compound, space group, case, theory, remark, net magnetization [μB/atom], experimental value
KOsF₆, R-3m, -, HSE, -, 0.4, -
Hf₂CrB₆, P6/mmm, "(10-10) face, 4.6-Å-thick slab", GGA-PBEsol, doubtful, 0.1, -
Fe4Pd2Pt3, Fmm2, -, GGA-PBEsol, -, 1.4, -
CoO, P63mc, "(10-10) surface, 9.3 Å film", HISS, not the ground state, 1.5, -
Fe4Pt2Pd3, C2/m, -, r2SCAN+rVV10, -, 1.6, -
Fe₄Co₅, I4/mmm, -, GGA-PBEsol, -, 2.1, -
NaCoNi₂O₆, C2/m, "(010) face, 12.5-Å-thick slab", LDA+U, -, 0.1, -
Mn₂Ga₃, P4/m, -, HSE, -, 1.4, -
YFe₄Sn₆, -, "slab model of the (001) surface, film thickness ~9 Å, plane indexed on the ordered lattice", GGA-PBEsol, -, 0.6, -
NbCo₃, -, "slab model of the (0001) surface, approximately 14 Å thick, with Cu on the outermost Co sites", vdW-DF2, -, 0.1, -
TiCoNiGa, F-43m, "(110) face, 6.1-Å-thick slab", r²SCAN, -, 0.2, -
Zr₂Ti₂CrN₅, I4mm, -, GGA-PBEsol, not the ground state, 0.2, -
Fe3Ga2, R-3m, "(10-11) surface, 6.7 Å film", GGA-PBEsol, -, 1.4, -
Tl2MnSnCl6, R-3, "(11-20) surface, 11.1 Å film", HISS, not the ground state, 0.5, -
GdHg, Pm-3m, "(110) surface, 15.7 Å film", HSE, -, 3.9, -
MnZn2N3, Cmc21, "(100) surface, 4.7 Å film", r2SCAN+rVV10, not the ground state, 0.3, -
Li₃MnPt₄Sn₄, P-43m, -, LDA, not the ground state, 0.3, -
Ti4CuNiAl6, P-3m1, -, optB88-vdW, -, 0.2, -
DyTaO₄, P2/c, "(010) face, 5.4-Å-thick slab", GGA-PBEsol, not the ground state, 0.8, -
CaMnOS, Cmc2₁, "(100) face, 5.6-Å-thick slab", GGA-PBEsol, not the ground state, 1.2, -
InZnVF₆, P312, "(11-20) face, 8.0-Å-thick slab", HISS, -, 0.2, -
Fe₃CoPt₄, P4/mmm, "(110) face, 9.5-Å-thick slab", r²SCAN, -, 1.7, -
VSnSe4, P-1, -, r2SCAN+D3(BJ)-ATM, -, 0.2, -
K₂NiO₂, I4/mmm, -, OFR2, -, 0.4, -
Fe₅Ni₆Ge, Immm, "(001) face, 5.2-Å-thick slab", HSE, "doubtful: the cells may be in different spin or electronic states, so their differences needn't come from the stated change", 1.7, -
La2CoMnO6, P21/c, "(010) surface, 8.1 Å film", GGA-PBEsol, -, 0.5, -
MnPd₃Zn₄, P4/mmm, -, GGA-PBEsol, -, 0.4, -
ErCuAl, P-62m, -, GGA-PBEsol, -, 0.9, "saturation moment per atom = 2.42 μB (Fe2P type, printed per rare-earth atom)"
Ru₂IrRhCo, C2/c, -, GGA-PBEsol, -, 0.2, -
Mn₂NiPd, P4/mmm, -, GGA-PBEsol, -, 2.2, -
Fe₂Al, I4/mmm, "(101) face, 13.6-Å-thick slab", r²SCAN, -, 1.7, -
zircon-type GdVO₄, -, -, HSE, -, 1.2, -